First-principles data

formula; space group; system; method; remark; result
rhombohedral AgIO₃; R3m, rhombohedral; -; vdW-DF3-opt2; -; conduction-band effective mass 0.51 mₑ
Sc2PO; R-3m; -; LDA; -; mean atomic volume 14 Å3/atom
rhombohedral Lu₂In₂GaN₅; R3̄m, rhombohedral; -; MACE-MPA-0 (machine-learned potential); -; lowest zone-center optical phonon frequency (negative if imaginary) 53.46 cm^-1
rhombohedral La₃Au₃BiSbPH₃; R3, rhombohedral; -; r2SCAN+D3(BJ)-ATM+SOC; -; "directional harmonic mean hole mass ⟨1/mh*⟩⁻¹ 0.219 mₑ; ΔE_mix vs. R3 La₃Au₃Bi₂SbH₃ and R3 La₃Au₃SbP₂H₃ -3.603 meV atom⁻¹"
tetragonal Ag₂Cu₃Zn; P4/mmm, tetragonal; -; WC; -; mean density of states in a window of roughly ±0.2 eV centred on EF 0.296 states/eV per atom
tetragonal K₂CaCdSb₂; P4̄m2, tetragonal; uniaxial [100] strain of -1.2%; PBEsol; -; mean atomic volume 33 Å3/atom
stannite-type Cu₂ZnGeS₄; -; (001) biaxial strain, ε = -0.5%; r²SCAN; without LO-TO splitting; top zone-centre optical mode 375 cm^-1
orthorhombic CaCd₂Zn₂Te₅; Imm2, orthorhombic; -; r²SCAN; -; ΔHf -0.7 eV atom⁻¹